- 3C-silicon carbide in No. 216, Al(Si) center, ground-state structure at each charge state q: HSE06 (remark: not checked against measurements) change in defect formation energy at -1.5% volumetric strain under hydrostatic deformation, charge state -1, Fermi level at the VBM 83 meV, change in defect formation energy at +1.5% volumetric strain under hydrostatic deformation, charge state -1, Fermi level at the VBM -83 meV, ΔE_f at -2% biaxial strain in the (001) plane, lowest-energy defect orientation, q = -1, E_F = E_VBM 52 meV, ΔE_f at +2% biaxial strain in the (001) plane, lowest-energy defect orientation, q = -1, E_F = E_VBM -305 meV, formation enthalpy change of the defect in charge state -1 with uniaxial loading along [110] to -1% strain, preferred orientation, Fermi energy at the valence-band edge -32 meV, formation enthalpy change of the defect in charge state -1 with uniaxial loading along [110] to +1% strain, preferred orientation, Fermi energy at the valence-band edge -80 meV
- B2 ruthenium aluminide in No. 221, Rh(Ru) center: PBEsol (remark: not checked against measurements) change in defect formation energy at -1.5% volumetric strain under hydrostatic deformation -5 meV, change in defect formation energy at +1.5% volumetric strain under hydrostatic deformation 5 meV, ΔE_f at -2% biaxial strain in the (001) plane -2 meV, ΔE_f at +2% biaxial strain in the (001) plane 13 meV, ΔE_f at -1% strain under uniaxial stress along [100] 0 meV, ΔE_f at +1% strain under uniaxial stress along [100] 2 meV
- alpha-alumina, Sb(Al) center, ground-state structure at each charge state q: HSE06 (remark: the supercell may bias an open shell's anisotropy; not checked against measurements) change in defect formation energy at -1.5% volumetric strain under hydrostatic deformation, charge state -1, Fermi level at the VBM 441 meV, change in defect formation energy at +1.5% volumetric strain under hydrostatic deformation, charge state -1, Fermi level at the VBM -433 meV, strain-induced shift in formation energy under -2% in-plane biaxial strain on (001), q = -1, E_F = E_VBM 1101 meV, strain-induced shift in formation energy under +2% in-plane biaxial strain on (001), q = -1, E_F = E_VBM -1279 meV, ΔE_f (q = -1, E_F = E_VBM) at -1% strain under uniaxial stress along [100] 186 meV, ΔE_f (q = -1, E_F = E_VBM) at +1% strain under uniaxial stress along [100] -231 meV
- rhombohedral lanthanum aluminate, V(La)-V(O) pair, ground-state structure at each charge state q: HSE06 (remark: rough, as the host's stress is far from linear; not checked against measurements) change in defect formation energy at -1.5% volumetric strain under hydrostatic deformation, charge state -1, Fermi level at the VBM -25 meV, change in defect formation energy at +1.5% volumetric strain under hydrostatic deformation, charge state -1, Fermi level at the VBM 12 meV, strain-induced shift in formation energy under +2% in-plane biaxial strain on (001), q = -1, E_F = E_VBM -17 meV, formation enthalpy change of the defect in charge state -1 with uniaxial loading along [100] to -1% strain, preferred orientation, Fermi energy at the valence-band edge -91 meV
- HfZrO4 in Pc, Cr on Hf's site, an ordered alloy, in its lowest form at each charge: HSE06 (remark: the supercell may bias an open shell's anisotropy; not checked against measurements) change in defect formation energy at -1.5% volumetric strain under hydrostatic deformation, charge state -2, Fermi level at the VBM 64 meV, change in defect formation energy at +1.5% volumetric strain under hydrostatic deformation, charge state -2, Fermi level at the VBM -62 meV, strain-induced shift in formation energy under -2% in-plane biaxial strain on (001), q = -2, E_F = E_VBM -37 meV, strain-induced shift in formation energy under +2% in-plane biaxial strain on (001), q = -2, E_F = E_VBM -31 meV, ΔE_f (q = -2, E_F = E_VBM) at -1% strain under uniaxial stress along [100] -30 meV, ΔE_f (q = -2, E_F = E_VBM) at +1% strain under uniaxial stress along [100] 23 meV
- diamond cubic Si in Fd-3m, O on Si's site, in its lowest form at each charge: HSE06 formation energy relative to the unstrained crystal at -1.5% hydrostatic volume strain, defect charge 0 -156 meV, formation energy relative to the unstrained crystal at +1.5% hydrostatic volume strain, defect charge 0 132 meV, formation energy relative to the unstrained crystal at -2% biaxial strain in the (001) plane, most stable orientation, defect charge 0 -787 meV, formation energy relative to the unstrained crystal at +2% biaxial strain in the (001) plane, most stable orientation, defect charge 0 -11 meV, strain-induced shift in formation energy for the lowest-energy defect orientation, uniaxial stress along [110], -1% strain, q = 0 -186 meV, strain-induced shift in formation energy for the lowest-energy defect orientation, uniaxial stress along [110], +1% strain, q = 0 -1 meV
- β-silicon nitride, C(N)-P(Si) pair, ground-state structure at each charge state q: HSE06 (remark: the supercell may bias an open shell's anisotropy; not checked against measurements) change in defect formation energy at -1.5% volumetric strain under hydrostatic deformation, charge state +1, Fermi level at the VBM 20 meV, change in defect formation energy at +1.5% volumetric strain under hydrostatic deformation, charge state +1, Fermi level at the VBM -21 meV, strain-induced shift in formation energy under -2% in-plane biaxial strain on (001), q = +1, E_F = E_VBM 235 meV, strain-induced shift in formation energy under +2% in-plane biaxial strain on (001), q = +1, E_F = E_VBM -247 meV, formation enthalpy change of the defect in charge state +1 with uniaxial loading along [100] to -1% strain, preferred orientation, Fermi energy at the valence-band edge 28 meV, formation enthalpy change of the defect in charge state +1 with uniaxial loading along [100] to +1% strain, preferred orientation, Fermi energy at the valence-band edge -48 meV
- beta-Ga2O3 in C2/m, Zr on Ga's site, in its lowest form at each charge: HSE06 (remark: not checked against measurements) change in defect formation energy at -1.5% volumetric strain under hydrostatic deformation, charge state +1, Fermi level at the VBM 143 meV, change in defect formation energy at +1.5% volumetric strain under hydrostatic deformation, charge state +1, Fermi level at the VBM -139 meV, strain-induced shift in formation energy under -2% in-plane biaxial strain on (001), q = +1, E_F = E_VBM 269 meV, strain-induced shift in formation energy under +2% in-plane biaxial strain on (001), q = +1, E_F = E_VBM -171 meV, ΔE_f (q = +1, E_F = E_VBM) at -1% strain under uniaxial stress along [100] 22 meV, ΔE_f (q = +1, E_F = E_VBM) at +1% strain under uniaxial stress along [100] -20 meV
- aluminum nitride, Li(Al)-V(N) pair, ground-state structure at each charge state q: HSE06 (remark: not checked against measurements) change in defect formation energy at -1.5% volumetric strain under hydrostatic deformation, charge state -1, Fermi level at the VBM 4 meV, change in defect formation energy at +1.5% volumetric strain under hydrostatic deformation, charge state -1, Fermi level at the VBM -20 meV, strain-induced shift in formation energy under -2% in-plane biaxial strain on (001), q = -1, E_F = E_VBM 196 meV, strain-induced shift in formation energy under +2% in-plane biaxial strain on (001), q = -1, E_F = E_VBM -326 meV, formation enthalpy change of the defect in charge state -1 with uniaxial loading along [100] to -1% strain, preferred orientation, Fermi energy at the valence-band edge 28 meV, formation enthalpy change of the defect in charge state -1 with uniaxial loading along [100] to +1% strain, preferred orientation, Fermi energy at the valence-band edge -63 meV
- monoclinic ZrO2 in P21/c, Ni on Zr's site, in its lowest form at each charge: HSE06 (remark: the supercell may bias an open shell's anisotropy; not checked against measurements) change in defect formation energy at -1.5% volumetric strain under hydrostatic deformation, charge state -2, Fermi level at the VBM 30 meV, change in defect formation energy at +1.5% volumetric strain under hydrostatic deformation, charge state -2, Fermi level at the VBM 2 meV, strain-induced shift in formation energy under -2% in-plane biaxial strain on (001), q = -2, E_F = E_VBM 158 meV, strain-induced shift in formation energy under +2% in-plane biaxial strain on (001), q = -2, E_F = E_VBM -86 meV, ΔE_f (q = -2, E_F = E_VBM) at -1% strain under uniaxial stress along [100] 77 meV, ΔE_f (q = -2, E_F = E_VBM) at +1% strain under uniaxial stress along [100] -74 meV
- cubic boron nitride in No. 216, V(B) center, ground-state structure at each charge state q: HSE06 (remark: not checked against measurements) change in defect formation energy at -1.5% volumetric strain under hydrostatic deformation, charge state -1, Fermi level at the VBM 58 meV, change in defect formation energy at +1.5% volumetric strain under hydrostatic deformation, charge state -1, Fermi level at the VBM -69 meV, ΔE_f at -2% biaxial strain in the (001) plane, lowest-energy defect orientation, q = -1, E_F = E_VBM -128 meV, ΔE_f at +2% biaxial strain in the (001) plane, lowest-energy defect orientation, q = -1, E_F = E_VBM -431 meV, formation enthalpy change of the defect in charge state -1 with uniaxial loading along [110] to -1% strain, preferred orientation, Fermi energy at the valence-band edge -52 meV, formation enthalpy change of the defect in charge state -1 with uniaxial loading along [110] to +1% strain, preferred orientation, Fermi energy at the valence-band edge -143 meV
- anatase TiO2 in I41/amd, Mg on Ti's site next to N on O's site, in its lowest form at each charge: HSE06 (remark: the pair may not be bound; not checked against measurements) change in defect formation energy at -1.5% volumetric strain under hydrostatic deformation, charge state -3, Fermi level at the VBM 132 meV, strain-induced shift in formation energy under -2% in-plane biaxial strain on (001), q = -3, E_F = E_VBM 571 meV, formation enthalpy change of the defect in charge state -3 with uniaxial loading along [100] to -1% strain, preferred orientation, Fermi energy at the valence-band edge 107 meV
- monoclinic HfO2 in P21/c, interstitial N next to interstitial N, in its lowest form at each charge: HSE06 (remark: not checked against measurements) change in defect formation energy at -1.5% volumetric strain under hydrostatic deformation, charge state +2, Fermi level at the VBM 290 meV, change in defect formation energy at +1.5% volumetric strain under hydrostatic deformation, charge state +2, Fermi level at the VBM -317 meV, strain-induced shift in formation energy under -2% in-plane biaxial strain on (001), q = +2, E_F = E_VBM 285 meV, strain-induced shift in formation energy under +2% in-plane biaxial strain on (001), q = +2, E_F = E_VBM -336 meV, ΔE_f (q = +2, E_F = E_VBM) at -1% strain under uniaxial stress along [100] 40 meV, ΔE_f (q = +2, E_F = E_VBM) at +1% strain under uniaxial stress along [100] -47 meV
- germanium, Zn(Ge) center, ground-state structure at each charge state q: HSE06 change in defect formation energy at -1.5% volumetric strain under hydrostatic deformation, charge state -2, Fermi level at the VBM 19 meV, change in defect formation energy at +1.5% volumetric strain under hydrostatic deformation, charge state -2, Fermi level at the VBM -22 meV, strain-induced shift in formation energy under -2% in-plane biaxial strain on (001), q = -2, E_F = E_VBM -178 meV, strain-induced shift in formation energy under +2% in-plane biaxial strain on (001), q = -2, E_F = E_VBM -402 meV, ΔE_f (q = -2, E_F = E_VBM) at -1% strain under uniaxial stress along [110] -129 meV, ΔE_f (q = -2, E_F = E_VBM) at +1% strain under uniaxial stress along [110] -97 meV
- monoclinic IGZO in No. 10, Zn(Ga)-Hᵢ pair, chemically ordered cations, lowest-energy relaxed structure in each charge state: HSE06 (remark: the supercell may bias an open shell's anisotropy; not checked against measurements) change in defect formation energy at -1.5% volumetric strain under hydrostatic deformation, charge state +1, Fermi level at the VBM 159 meV, change in defect formation energy at +1.5% volumetric strain under hydrostatic deformation, charge state +1, Fermi level at the VBM -161 meV, strain-induced shift in formation energy under -2% in-plane biaxial strain on (001), q = +1, E_F = E_VBM -30 meV, strain-induced shift in formation energy under +2% in-plane biaxial strain on (001), q = +1, E_F = E_VBM 80 meV, ΔE_f (q = +1, E_F = E_VBM) at -1% strain under uniaxial stress along [100] -7 meV, ΔE_f (q = +1, E_F = E_VBM) at +1% strain under uniaxial stress along [100] 6 meV
- diamond (carbon), Ru(C) center, ground-state structure at each charge state q: HSE06 change in defect formation energy at -1.5% volumetric strain under hydrostatic deformation, charge state +1, Fermi level at the VBM 543 meV, change in defect formation energy at +1.5% volumetric strain under hydrostatic deformation, charge state +1, Fermi level at the VBM -528 meV, ΔE_f at -2% biaxial strain in the (001) plane, lowest-energy defect orientation, q = +1, E_F = E_VBM 1256 meV, formation enthalpy change of the defect in charge state +1 with uniaxial loading along [110] to -1% strain, preferred orientation, Fermi energy at the valence-band edge 319 meV, formation enthalpy change of the defect in charge state +1 with uniaxial loading along [110] to +1% strain, preferred orientation, Fermi energy at the valence-band edge -262 meV